Calculated properties

## YNi2In (Pmma)
the RPA on the bulk modulus (on r2SCAN's orbitals) results
B_RPA: 95.5 GPa

## Tl3OCl (P63/mmc)
the RPA on the bulk modulus (on r2SCAN's orbitals) results
B_RPA: 28 GPa